Crystal; Space group; Case; Theory; Remark; Result; experimental value
AlGa₃SeTeS₄; Cm; -; BEEF-vdW; doubtful: it includes the strain energy of another functional's geometry; enthalpy of formation -0.68 eV/atom; -
cubic AlP; -; -0.8% biaxial strain in the (111) plane; r²SCANh; -; computed bandgap 2.35 eV; unstrained AlP (zincblende, F-43m): band gap 2.43 eV (300 K, indirect)
TaRh₂Zn intermetallic; Pmmm; -; r2SCAN meta-GGA; -; "DOS within ~0.2 eV of EF 0.497 states/eV per atom; mean Fermi speed 4.839 10⁵ m/s; intraband plasma frequency ωp (isotropic average) 5.198 eV; product of resistivity and electron mean free path, averaged over directions 10.44 10⁻¹⁶ Ω m²"; -
TaGa₂ intermetallic; P4/mmm; -; r2SCAN meta-GGA; -; "mass density 8.720 g/cm^3; average nearest-neighbor distance 2.728 Å; unit cell dimension a 4.716 Å; lattice parameter c 2.744 Å; avg. NN distance at the Ga site (15 neighbors) 3.422 Å"; -
Al7P4Sb3; R3m; on the lattice of Ga7P4Sb3; DFT (PBEsol); -; lowest optical-branch frequency at the BZ center (negative for an imaginary mode) 33.22 1/cm; -
MgCu2GeTe4; I-42m; +4.5% biaxial strain in the (001) plane, other dimensions held; r2SCAN meta-GGA; -; lowest optical-branch frequency at the BZ center (negative for an imaginary mode) 55.94 1/cm; -
aluminum oxide (AlO); Immm; -; DSH; -; computed bandgap 3.44 eV; -
L12 Co₃Ta; -; -; DFT (PBEsol); -; "DOS within ~0.4 eV of EF 1.059 states/eV per atom; maximum phonon frequency at Γ (simulation cell) 288.7 1/cm"; -